Compound  Case  Theory  Remark  Result
silanol-terminated SiO2 (α-cristobalite, (101) face) with 4.9 single ≡Si–OH sites per nm²  N atom (in a molecule with no bond to the surface; bonded to 2 H and N; accepting an H bond from O, donating an H bond to O) of intact adsorbed Me2NNH2, adsorbed at an areal density of 0.61/nm²  r²SCAN+rVV10  -  d(N–H) 1.02 angstrom; bonded N–N distance 1.43 angstrom; r(H···A) as hydrogen-bond acceptor from O–H 1.74 angstrom; H···O distance of the donated hydrogen bond 2.23 angstrom; height relative to the topmost heavy atom of the surface before adsorption 1.5 angstrom
(0001) face of beta-Si3N4 bearing 6.0 NH2 and 6.0 NH species per square nanometre  surface N atom (bonded to H and Si, and to Sb of the adsorbate; accepting an H bond from N, donating an H bond to N; level with the adsorbate-free surface's top heavy atom) beside the adsorbed product of the step N-H* + Sb(NMe2)3 → N-Sb(NMe2)2* + HNMe2, adsorbed at an areal density of 0.67/nm²  r²SCAN+rVV10  the product may have lower forms  d(N–H) 1.02 angstrom; d(N–Si) 1.73 angstrom; length of the N-Sb bond to the adsorbed species 2.02 angstrom; r(H···A) as hydrogen-bond acceptor from N–H 2.31 angstrom; H···N distance of the donated hydrogen bond 2.11 angstrom